Computed values

crystal & space group & functional & calculated energy gap [eV] \\
\hline
alpha-MoSi2 & - & r2SCAN & 0.0 \\
RbTl(SO4)2 & R32 & r2SCAN+rVV10 & 2.7 \\
CdZn4O5 & I-4m2 & HSE06 & 1.9 \\
As1 Cd2 P3 Sn2 & No. 5 & DD-r2SCANH with spin-orbit coupling & 0.9 \\